compound, symmetry, method, VRH shear modulus G [GPa], E_VRH [GPa], elastic stiffness constant C11 [GPa], elastic stiffness constant C12 [GPa], elastic stiffness constant C13 [GPa], elastic stiffness constant C33 [GPa]
Ca2Cu3Zn, "R-3m, #166", SevenNet-0 (machine-learned potential), 11.80, 33.21, 76.91, 52.19, 50.81, 75.38